According to GGA-PBE, cadmium at the indium position (Cd$_\text{In}$) in AuInSeTe (space group R3m) (1-in-7 replacement) (remark: doubtful) has an electronic density of states near the Fermi level (within about 0.4 eV) of 0.235 states/eV per atom.

At the r2SCAN meta-GGA level, Se substituting for S in NbSnS2 (space group P63/mmc) (1 in 16) (remark: doubtful) shows an electronic density of states near the Fermi level (within about 0.4 eV) of 0.324 states/eV per atom.